DFT results

## La3NiIr2 in Pnma
PBEsol results
calculated E_gap: 0.00 eV

## Zr3TiC2 in R3m
r2SCAN results
density ρ: 5.88 g/cm³
E_compound − E_competing phases: 56 meV atom⁻¹
cohesive energy E_c: 6.85 eV atom⁻¹
DOS at E_F: 0.55 per eV per atom